First-principles data

## rhombohedral B2 C2 Ti3 (space group R-3m, no. 166), compare: mixture
PBE results
volume in PBE: 9.50 Å³ per atom
formation energy in PBE: -0.926 eV per atom